We ran AM05 on SrLaPd6Au4 (space group Immm) and found that its average volume per atom is 19.0 Å3/atom.
When CsYTeSe (space group R3m) is calculated with HSE06 hybrid DFT, the computed smallest direct gap is 2.660 eV.
We ran PET-MAD-S 1.6 (machine-learned potential) on Pb2CdS3 (space group Cmcm) and found that its lowest zone-centre optic mode frequency (negative when imaginary) is -54.01 cm-1.
When Hf2Al (space group P63/mmc) is calculated with DFT (PBEsol), the bulk modulus B is 119 GPa.